crystal & case & theory & remark & result \\
\hline
the reaction Ru(EtCp)(dmpd)* → Ru(CH3C(CH)CHC(CH2)CH3)(EtCp)* + H* on Ru(0001) precovered with 0.6 dmpd per nm² & 1.59 nm² cell, dmpd: 2,4-dimethylpentadienyl & optB88-vdW//rev-vdW-DF2 & the same calculation in rev-vdW-DF2 missed its lab check on clean surfaces' barriers; any barrier to entering the layer is left out & energy of the transition state relative to the gas-phase reactant -0.66 eV \\
decomposition of surface-bound Al(CH3)2Br to surface-bound Al(CH3)2 and bromine adatom on Mo(110) & - & r2SCAN+rVV10//rev-vdW-DF2 & the same calculation in rev-vdW-DF2 missed its lab check; an earlier saddle may be higher; a reactant or product has no intact minimum & energy of the transition state relative to the gas-phase reactant -2.73 eV \\
the reaction Ir(MeCp)(chd)* → Ir(cyclo[CH2CHCHCHCHCH])(MeCp)* + H* on Ir(111) & chd: 1,3-cyclohexadiene & RPBE//rev-vdW-DF2 & - & energy of the transition state relative to the gas-phase reactant 0.57 eV \\
reaction Ti(N(CH3)2)2Cl2* → Ti(N(CH3)2)Cl2* + N(CH3)2* on Si-terminated C54-TiSi2(111) & - & RPBE//rev-vdW-DF2 & - & energy of the transition state relative to the gas-phase reactant 0.39 eV \\
elementary step RhCl(CO)2* → RhCl(CO)* + CO* on Rh(111) at an B precoverage of 23.8 nm⁻² & lateral cell area: 1.01 nm² & rev-vdW-DF2 & this method missed its lab check on clean surfaces' barriers; the layer has a lower arrangement that the search missed; the barrier may be too high, as the path starts above the reactants' lowest state; the surface itself rearranges; the layer rearranges into a lower form than its reference & energy of the transition state relative to the gas-phase reactant -3.28 eV; energy of the transition state less that on the clean surface, both relative to the gas 0.01 eV \\
the reaction MoOCl4* → MoCl4* + O* on Si-terminated tetragonal MoSi2(112) precovered with 19.4 Mo per nm² & 1.24 nm² cell & RPBE//rev-vdW-DF2 & the barrier may be far too high, as the path may not begin at the reactant's lowest pose; the surface itself rearranges; the layer rearranges into a lower form than its reference; only an estimate, as no saddle converged & energy of the transition state relative to the gas-phase reactant -5.58 eV \\